Compound, Space group, System, Functional, Remark, Result
PbSe2, I4/mcm, "C substituting for Se, 25% C", HSE, doubtful: the cell isn't fully relaxed, computed energy gap between occupied and unoccupied states 0.153 eV
MoZnO4, "P21/c, monoclinic", "vanadium-for-molybdenum substitution, 1 in 4", CAM-B3LYP, -, computed energy gap between occupied and unoccupied states 5.498 eV; net μ_spin per cell 1 μB; largest local spin magnetic moment μ_spin 0.786 μB
InSc5Y2N8, "P4/mmm, tetragonal", "neutral nitrogen vacancy defect (next to 1 In, 4 Sc and 1 Y), 32-atom cell", DFT-LDA, -, computed energy gap between occupied and unoccupied states 0.000 eV
Ga2InTeSe2, "P3m1, trigonal", "phosphorus-for-tellurium substitution (site 2 of 2), 1 in 8", DFT-LDA, -, computed energy gap between occupied and unoccupied states 0.000 eV
TiSn2O4, "P42/mbc, tetragonal", "tellurium-for-tin substitution, 1 in 8", DFT-LDA, -, computed energy gap between occupied and unoccupied states 0.106 eV
NaGeSbO5, C2/c, "N substituting for O (site 2 of 3), 1 in 20", GGA-PBEsol, -, computed energy gap between occupied and unoccupied states 0.818 eV
In4AsSb3, "I-42m, tetragonal", "neutral indium antisite on the arsenic site, 32-atom cell", r²SCAN, -, computed energy gap between occupied and unoccupied states 0.000 eV
Sn3Ge2Si7, "P3m1, trigonal", "lead-for-tin substitution (site 3 of 3), 1 in 9", GGA-PBEsol, -, computed energy gap between occupied and unoccupied states 0.000 eV
WMo3Se8, P-6m2, "P substituting for Se (site 3 of 4), 12.5% P", r²SCAN+D3(BJ)-ATM, -, computed energy gap between occupied and unoccupied states 0.000 eV
1T-HfSe2, "P-3m1, trigonal", "gallium-for-hafnium substitution, 25% Ga", SCAN+rVV10, -, computed energy gap between occupied and unoccupied states 0.000 eV
In5GaP2As4, P3m1, "Zn substituting for Ga, 1 in 4", DFT-LDA, -, computed energy gap between occupied and unoccupied states 0.000 eV
FeSrO6I, "P312, trigonal", -, HSE, not the ground state, computed energy gap between occupied and unoccupied states 3.120 eV; largest local spin magnetic moment μ_spin 4.173 μB